C12H11Cl3N3Ru (P-1)
functional: r2SCAN+rVV10
magnetic moment at the Ru site: 0.60 Bohr magnetons

Cm2Cl5 (C2/c)
functional: DFT (r2SCAN)
Cm magnetic moment: 6.29 Bohr magnetons

Th3MnN6 (Cmc2_1)
functional: DFT (r2SCAN)
magnetic moment at the Mn site: 0.90 Bohr magnetons

RhCo5Zr6 (Cmmm)
functional: DFT (r2SCAN)
magnetic moment at the Rh site: 0.27 Bohr magnetons